Calculated properties

crystal	space group	system	theory	remark	result	experimental value
Ge9Sn2C	Cm	-	PBE+D3	doubtful: it includes the strain energy of another functional's geometry	formation enthalpy 0.2 eV/atom	-
ilmenite-type ZnGeO3(11-20)	-	10.0 Å film	r2SCAN meta-GGA	doubtful: the cells may differ in a second way, such as a distortion that only some of them made, so their differences needn't come from the stated change	ionisation energy 7.5 eV	-
rock-salt TiN	Fm-3m	(001) surface, 4.3 Å film	AM05	-	density of states within about 0.2 eV of the Fermi energy 0.480 states/eV per atom	-
W5Mo(010)	Cmmm	6.7 Å film	GGA-PBE	-	work function Φ 4.9 eV	-
CuAu-type BiNa(110)	-	7.3 Å film	GGA-PBEsol	doubtful: it includes the strain energy of another functional's geometry	specific surface energy 0.5 J/m^2	-
Bi2ZnCdK2(11-20)	P-6m2	7.2 Å film	HSE06 hybrid DFT	-	theoretical energy band gap 0.8 eV	-
MoTaS2Se2	P-6m2	point defect Se_Ta^{0}, 24-atom cell	LAK	doubtful	density of states within about 0.4 eV of the Fermi energy 0.196 states/eV per atom	-
SnBa2S4	P21/c	-	HSE06@PBE	-	theoretical maximum bandgap in the neighbourhood of the Fermi energy 2.836 eV; theoretical energy of the lowest unoccupied state relative to the highest occupied state 2.836 eV	-
2H-InCuO2(11-20)	P63/mmc	8.3 Å film	GGA-PBEsol	-	specific surface energy 1.0 J/m^2	-
Ni3Al4	R-3m	-	r2SCAN meta-GGA	-	density of states within about 0.4 eV of the Fermi energy 0.542 states/eV per atom	-
rhombohedral SbI3	R-3	-	r²SCAN+D3(BJ)	-	a-axis lattice constant 7.446 Å; unit-cell parameter c 20.81 Å	a = 7.466, c = 20.89 Å (BiI3 type, rhombohedral, hexagonal axes)
Sb2SeTe2	R-3m	two-dimensional (2D) nanosheet, 3 layers	DFT-LDA	doubtful	conduction band minimum below the vacuum level 4.4 eV	-
Cd2Pb3SeTe4(11-20)	R-3m	6.6 Å film	GGA-PBE	-	ionisation energy 4.4 eV	-
CaF2	Pnma	(010) surface, 5.5 Å film	GGA-PBE	-	average nearest-neighbour interatomic distance 2.222 Å; geometric slab thickness excluding atomic radii 5.162 Å; minimum interatomic distance 2.159 Å	-
LaRu2As2	I4/mmm	-	PET-OMAD-S (machine-learned potential)	-	formation enthalpy -0.8 eV/atom	-
Au2PtAg3	C2	-	GGA-PBEsol	-	average volume per atom 16 Å3/atom	-
FeB-type TiSi	Pnma	point defect Hf_Ti, 1 in 16	PET-OMat-S (machine-learned potential)	-	substitutional energy 0.1 eV	-
Zn2CdO3(11-20)	P3m1	10.1 Å film	GGA-PBE	-	conduction band minimum below the vacuum level 5.0 eV	-
ordered Sc0.5Al0.5N	Cm	-	PET-OMAD-S (machine-learned potential)	doubtful: the cell and its end members may not have kept one structure	energy of mixing ΔE_mix (reference states: AlN and ScN, both in space group P63mc) 111.7 meV atom⁻¹	-
AgZr2(001)	I4/mmm	6.1 Å film	EAM (force field)	-	specific surface energy 2.0 J/m^2	-
NiZnSe2	R-3m	Ga substituting for Zn, under -1.6% of biaxial strain in the (0001) plane ({111} on the underlying cubic axes), 1 in 7	GGA-PBE	-	density of states within about 0.4 eV of the Fermi energy 0.597 states/eV per atom	-
Cu3Ni2(001)	C2/m	7.9 Å film	DFT-LDA	-	density of states within about 0.2 eV of the Fermi energy 1.157 states/eV per atom	-
AlInScN3	P3m1	-	GGA-PBEsol	-	theoretical direct band gap 2.192 eV	-
Cd3SSe2	I-4m2	(100) surface, 8.6 Å film	r²SCAN+D3(BJ)	-	conduction band minimum below the vacuum level 4.2 eV	-